Compound; System; Functional; Remark; IAO charge on the central Ge atom [e]; Leaving Ge atom charge (IAO) [e]; Wiberg bond index of the forming Ge–O bond
third transition state in the aqueous cleavage of the Ge-Ge bond of Ge(OGeH3)3-GeH3 (a cluster model of germanium under its native oxide) by F⁻; "3 further explicit waters, etchant at 1 mol/L, associative path; at this point: Ge-O forms"; ωB97M-V/SMD//B3LYP-D4; the vibrations don't confirm a saddle; 1.79; -0.41; 0.03